{"formula": "ZnInGaO₄", "sg": "R3m", "case": "Mnᵢ center", "xc": "r²SCAN with HSE06 band edges", "remark": "a lower state may be missing; less sure for a partly filled d or f shell; an unsure finite-size correction; the host's gap may be too narrow; the guest may have taken a host atom's site", "(+4/+3) CTL above the VBM [eV]": 0.45, "(+4/+3) CTL below the CBM [eV]": 2.57, "(+3/+2) CTL above the VBM [eV]": 1.86, "(+3/+2) CTL below the CBM [eV]": 1.16}
{"formula": "rhombohedral LaAlO₃", "sg": "R3̄c", "case": "Sb_La center", "xc": "DFT-HSE06", "remark": "r2SCAN misplaces the host's 4f levels; the host's gap may be too narrow", "(+2/0) CTL above the VBM [eV]": 1.46, "(+2/0) CTL below the CBM [eV]": 3.96}
{"formula": "4H-SiC", "case": "Pd_C center, on the 2b site with 4 Si neighbours at a mean 1.88 Å", "xc": "DD-RSH-CAM", "remark": "less sure for a partly filled d or f shell", "(+2/+1) CTL above the VBM [eV]": 1.83, "(+2/+1) CTL below the CBM [eV]": 1.50, "(+1/0) CTL above the VBM [eV]": 2.27, "(+1/0) CTL below the CBM [eV]": 1.07, "(0/−1) CTL above the VBM [eV]": 3.16, "(0/−1) CTL below the CBM [eV]": 0.18}
{"formula": "S_int inside the layer in free-standing Janus MoSSe monolayer (2H phase)", "xc": "rev-vdW-DF2", "remark": "the same atoms are lower as another defect; such values missed their lab check", "(+2/+1) CTL above the VBM [eV]": -0.39, "(+2/+1) CTL below the CBM [eV]": 2.00, "(+2/+1) charge transition level relative to the vacuum level [eV]": -6.25, "(+1/0) CTL above the VBM [eV]": 0.22, "(+1/0) CTL below the CBM [eV]": 1.39, "(+1/0) charge transition level relative to the vacuum level [eV]": -5.64}